Calculated properties

## Ti5Si3 (P63/mcm), N trapped at a vacancy of Ti, the lowest of the inequivalent Ti sites, N next to 5 Ti
r2SCAN results
remark: not checked against measurements; includes the vacancy's move to another kind of site; a site further from the vacancy may bind it more
binding energy of interstitial nitrogen to the vacancy excluding ZPE (positive for attraction): -1.09 eV
vacancy trapping energy of interstitial nitrogen with zero-point correction (positive when trapping is favorable): -1.09 eV

## monoclinic gallium oxide, Na incorporated on the Ga sublattice, charge -2, at a 6-fold site of Ga, Cs symmetry, atom: the defect's Na, with 6 O as neighbours
HSE06 at r²SCAN's lattice results
ωE (stiffest axis, all other atoms clamped, 80-site cell, 1 k-point): 344 cm⁻¹

## diamond cubic Si (Fd-3m), Al on Si's site next to interstitial Cr, charge +1, Cs but nearly C3v symmetry
r2SCAN results
d_min(Al–Si) at the defect (64-atom host supercell, 1 k-point): 2.349 Å
total spin magnetic moment: 4 μ_B

## amorphous indium gallium zinc oxide with an atomic ratio of In:Ga:Zn = 2:1:3, In atom (with a share of the trapped electrons; neighbours O at 2.09, 2.11, 2.17, 2.29 and 2.49 Å; nearest metal In at 2.72 Å; 2.26 Å from the defect) at an O vacancy holding one H (charge -1; as H on metal; the missing O was bonded to 2 In and 2 Zn; nearest metals In at 1.4 Å, In at 2.3 Å, Zn at 2.4 Å, Zn at 3.1 Å and Zn at 3.1 Å)
r²SCAN ΔSCF results
remark: not checked against measurements; a learned potential made the glass; it may ionize in a larger cell; metals trap two of the electrons, and in HSE06 such forms are almost never as stable as charge +1; without the cell's charged background, about 0.2 eV higher per unit of positive charge
ΔBE(In 3d) relative to the In mean in the defect-free film: -0.75 eV